Simulation summary

Within optB88-vdW//r2SCAN+rVV10, bis(cyclopentadienyl)dimethylhafnium adsorbed on β-Si3N4(0001) with 6.0 × 10¹⁴ cm⁻² OH and 6.0 × 10¹⁴ cm⁻² NH (A = 1.50 nm² per cell) (remark: not checked against measurements; the slab has a lower form) is found to have a molecular adsorption energy, E(surface + molecule) − E(surface) − E(molecule) of -0.80 eV. Within r2SCAN+rVV10, tetrakis(dimethylamido)hafnium adsorbed on a full inhibitor layer of benzenethiol (bound by PhSH → C6H5S* + ½ H2; 5.4 per nm²) on bare Cu(111) surface (A = 1.48 nm² per cell) (remark: not checked against measurements) is found to have a molecular adsorption energy, E(surface + molecule) − E(surface) − E(molecule) of -0.65 eV. Tricarbonyl(trimethylenemethane)ruthenium adsorbed on a full inhibitor layer of (dimethylamino)trimethylsilane (bound by SiMe3(NMe2) + H* → SiC3H9* + C2H7N; 2.7 per nm²) on amorphous WO3 with 4.1 OH per nm² (a model of tungsten's native oxide) (1.46 nm² cell) was studied in optB88-vdW//r2SCAN+rVV10 (remark: not checked against measurements; one patch of a glass that a learned potential made), where its molecular adsorption energy, E(surface + molecule) − E(surface) − E(molecule) equals -0.63 eV. Tetrakis(ethylmethylamido)hafnium adsorbed on a full inhibitor layer of (dimethylamino)trimethylsilane (bound by SiMe3(NMe2) → SiC5H14N* + ½ H2; 1.9 per nm²), less one molecule per cell, on bare Ru(0001) (1.57 nm² cell) was studied in r2SCAN+rVV10 (remark: not checked against measurements; the inhibitors move aside, over an unknown barrier), where its molecular adsorption energy, E(surface + molecule) − E(surface) − E(molecule) equals -2.83 eV. Within rev-vdW-DF2//r2SCAN+rVV10, methoxytrimethylsilane adsorbed on a-Al2O3 with a surface OH coverage of 7.2 per nm² (A = 1.11 nm² per cell) (remark: not checked against measurements; one patch of a glass that a learned potential made; the slab has a lower form) is found to have a molecular adsorption energy, E(surface + molecule) − E(surface) − E(molecule) of -1.05 eV. Within ωB97M-V//r2SCAN+rVV10, tricarbonyl(trimethylenemethane)ruthenium adsorbed on a full inhibitor layer of butylphosphonic acid (bound by BuPO3H2 + OH* → PC4H10O3* + H2O; 3.3 per nm²), less one molecule per cell, on a-HfO2 with a surface OH coverage of 6.7 per nm² (A = 1.19 nm² per cell) (remark: not checked against measurements; one patch of a glass that a learned potential made) is found to have a molecular adsorption energy, E(surface + molecule) − E(surface) − E(molecule) of -0.77 eV. Within optB88-vdW//r2SCAN+rVV10, tricarbonyl(trimethylenemethane)ruthenium adsorbed on a full inhibitor layer of butanethiol (bound by BuSH → C4H9* + S* + ½ H2; 2.7 per nm²) on bare W(110) surface (A = 1.48 nm² per cell) (remark: not checked against measurements) is found to have a molecular adsorption energy, E(surface + molecule) − E(surface) − E(molecule) of -0.73 eV. MoO2Br2 adsorbed on TiN(111), with a full layer of O in the places of the next N, and H on one O in three (0.93 nm² cell) was studied in optB88-vdW//r2SCAN+rVV10 (remark: not checked against measurements; crowded by its periodic images; the adsorbed molecule is an ion), where its molecular adsorption energy, E(surface + molecule) − E(surface) − E(molecule) equals -1.16 eV. Within rev-vdW-DF2//r2SCAN+rVV10, MoF6 adsorbed on a full inhibitor layer of acetic acid (bound by AcOH + OH* → C2H3O2* + H2O; 3.4 per nm²), less one molecule per cell, on a-SiO2 with a surface OH coverage of 4.1 per nm² (A = 1.45 nm² per cell) (remark: not checked against measurements; one patch of a glass that a learned potential made; the slab has a lower form) is found to have a molecular adsorption energy, E(surface + molecule) − E(surface) − E(molecule) of -0.09 eV. MoO2Cl2 adsorbed on a full inhibitor layer of acetylacetone (enol) (bound by Hacac → C5H7O2* + ½ H2; 3.3 per nm²) on bare Mo(110) surface (A = 1.54 nm² per cell) was studied in rev-vdW-DF2//r2SCAN+rVV10 (remark: not checked against measurements; the adsorbed precursor is ionized, so this holds only at about one per cell), where its molecular adsorption energy, E(surface + molecule) − E(surface) − E(molecule) equals -0.66 eV. TiCl4 adsorbed on a-TiO2 with a surface OH coverage of 4.1 per nm² (A = 1.46 nm² per cell) was studied in r2SCAN+rVV10 (remark: not checked against measurements; one patch of a glass that a learned potential made; the adsorbed molecule has a nearly broken bond), where its molecular adsorption energy, E(surface + molecule) − E(surface) − E(molecule) equals -1.56 eV. Si2H6 adsorbed on Si0.5Ge0.5(100)-2×1 surface with one chlorine atom bonded to each end of every dimer (A = 1.22 nm² per cell) was studied in optB88-vdW//r2SCAN+rVV10 (remark: not checked against measurements; a lower, reacted state exists; one random arrangement of the alloy), where its molecular adsorption energy, E(surface + molecule) − E(surface) − E(molecule) equals -0.33 eV. Within ωB97M-V//r2SCAN+rVV10, trimethoxy(propyl)silane adsorbed on dimerized Si(100)-(2×1) surface saturated with one H atom per dimer atom (A = 1.18 nm² per cell) (remark: not checked against measurements) is found to have a molecular adsorption energy, E(surface + molecule) − E(surface) − E(molecule) of -0.60 eV. Butanethiol adsorbed on bare Ta(110) surface (A = 1.23 nm² per cell) was studied in RPBE//r2SCAN+rVV10 (remark: not checked against measurements), where its molecular adsorption energy, E(surface + molecule) − E(surface) − E(molecule) equals -0.79 eV.